At the r2SCAN+rVV10 level, the reaction Sn-O + HF → Sn-F + H-O of one molecule with one Sn-O bond in a-ZnSnO₃ (final state for a typical Sn–O bond (2.04 Å), Sn coordinated by 6 O, leaving O coordinated by 2 Sn and 1 Zn, angles to the bond 127° and 128°) (remark: a learned potential made the glass; other bonds change too; the molecule falls apart with no barrier; the attacked bond doesn't fully break) shows a QTAIM charge of the attacked Sn center of 2.55 e, a q_Bader(leaving O) of -1.32 e, a QTAIM charge of the molecule's F atom of -0.78 e and a q_Bader(transferred H) of 0.64 e.